Simulation summary

## SnGe4S2Te3 (R3m), (11-20) slab, 4.1 Å film
LDA results
remark: doubtful: it includes the strain energy of another functional's geometry
surface energy: 0.39 J/m2

## Ti3PN (Cmcm)
r2SCAN results
lattice constant a: 3.196 Å
lattice constant b: 10.11 Å
lattice constant c: 7.788 Å
density: 4.978 g/cm³
mean distance to the nearest neighbour: 2.161 Å
shortest distance between two atoms: 2.037 Å

## NaFr2AsBr6 (Fm-3m), Ti incorporated on the As sublattice (TiAs), 1 in 4
r2SCAN results
net spin moment of the cell: 1 μB
largest spin moment on one atom: 0.942 μB

## B2 TiRu (Pm-3m), (110) surface, 10.8 Å film
LDA results
calculated band gap: 0.00 eV
experiment: bulk TiRu (B2, Pm-3m): band gap 0 eV (a metal, no gap)

## NiCdF4, (010) surface slab, about 10 Å thick ({110} on the underlying tetragonal axes), with Cl for the outermost F
HSEsol results
magnetic moment: 0.33 μB/atom

## Ni9Ca2Sr (R-3m)
SevenNet-l3i5 (machine-learned potential) results
elastic Debye temperature: 357.1 K

## ThCaI6 (C2/m)
MACE-MPA-0+D3(BJ) (machine-learned potential) results
remark: without LO-TO splitting
highest zone-center phonon: 192 cm-1

## MgY2Pd3Al4 (P-4m2), Pt substituting for Pd (8-fold site), 1 in 12
AM05 results
density of states within about 0.4 eV of the Fermi level: 0.585 states/eV per atom

## Cd2Zn2Fr4SbAs3 (Imm2)
PET-MAD-S 1.6 (machine-learned potential) results
volume: 35.9 Å³/atom

## Ti5S4 (I4/m), (110) slab, 13.2 Å film
HSE06 results
calculated band gap: 0.00 eV

## MnP-type tungsten phosphide, (010) slab, 4.8 Å film
PBEsol results
density of states within about 0.2 eV of the Fermi level: 0.644 states/eV per atom

## Ru3NbSi2 (P4/mmm), Mn incorporated on the Ru sublattice (MnRu) (13-fold site), 1 in 12
r2SCAN results
lattice constant a: 2.922 Å
lattice constant c: 9.361 Å
mean distance from the doped site to its 13 nearest neighbours: 2.702 Å
change in volume per atom: -0.868 %

## silver thioarsenate (Ag3AsS4) (Pmn21)
HSE06 results
calculated gap between filled and empty levels: 1.603 eV

## HfSnO4, (001) film, about 10 Å thick (on the ordered crystal's own axes), with S for the outermost O
HSEsol results
ionization potential: 7.31 eV

## Sc2S3 (Fddd)
DD-PBE0 results
calculated widest gap near the Fermi level: 1.934 eV
calculated gap between filled and empty levels: 1.934 eV
experiment: band gap 2.8 eV

## Ag3Te (Pm-3m), Pb incorporated on the Ag sublattice (PbAg), 1 in 24
AM05 results
density of states within about 0.4 eV of the Fermi level: 0.222 states/eV per atom

## NaTi2Cl6 (P-31m), neutral O interstitial, 27-atom cell, from the pure elements
MACE-MPA-0 (machine-learned potential) results
formation energy: -3.45 eV

## Al3Ni2Co6Rh (Fmmm), neutral antisite Al on the Co sublattice (AlCo) (next to 4 Al, 4 Co and 4 Ni), 36-atom cell, from the pure elements
BEEF-vdW results
remark: doubtful: it includes the strain energy of another functional's geometry
formation energy: -0.71 eV

## CoEuO3 perovskite, (001) slab, 10.5 Å film
PBEsol results
work function: 5.11 eV

## LiSrBi (Pnma), Na substituting for Sr, 1 in 8
r2SCAN+D3(BJ) results
calculated widest gap near the Fermi level: 0.959 eV
calculated gap between filled and empty levels: 0.000 eV

## Y2Be2SiO7 (P-421m), (100) slab, 3.6 Å film
HISS results
electron affinity: 1.74 eV

## L21 GaRu2Mn
PBEsol results
remark: not the ground state
density of states within about 0.4 eV of the Fermi level: 0.454 states/eV per atom
spin polarisation near the Fermi level: 57.71 %
largest spin moment on one atom: 2.494 μB

## Pd7ScGe2 (I4/mmm), (100) slab, 8.0 Å film
optPBE-vdW results
calculated band gap: 0.00 eV

## FeCdC2O6 (R-3), B incorporated on the C sublattice (BC), 1 in 8
r2SCAN results
net spin moment of the cell: 17 μB
largest spin moment on one atom: 3.821 μB

## HgBa2P2 (Cmc21)
PBEsol results
formation energy: -0.88 eV/atom

## ZnCoY2 (P4/mmm)
MACE-MPA-0 (machine-learned potential) results
formation energy: -0.26 eV/atom

## Bi2Co2TaSc (Pmn21), (010) slab, 8.6 Å film
PBEsol results
remark: doubtful: the gap is so narrow that the bands may be crossed or inverted
calculated band gap: 0.05 eV

## In2Au5Sb2 (P-3m1)
HSE06 results
remark: doubtful: it includes the strain energy of another functional's geometry
formation energy: -0.02 eV/atom

## Zr2TaRh (P4/mmm), (110) surface, 9.3 Å film
WC results
density of states within about 0.2 eV of the Fermi level: 0.995 states/eV per atom

## wolframite-type magnesium tungsten oxide (P2/c), Na incorporated on the Mg sublattice (NaMg), 1 in 4
r2SCAN results
substitution energy: 4.66 eV

## NbSc6O12 (R-3), neutral O vacancy (VO) (3-fold site), 38-atom cell, from the pure elements
HSE06 results
remark: doubtful: it includes the strain energy of another functional's geometry
formation energy: -2.81 eV

## V6HfP4 (P-6m2), neutral P vacancy (Vac_P) (9-fold site), 33-atom cell
HSE12s results
density of states within about 0.4 eV of the Fermi level: 0.465 states/eV per atom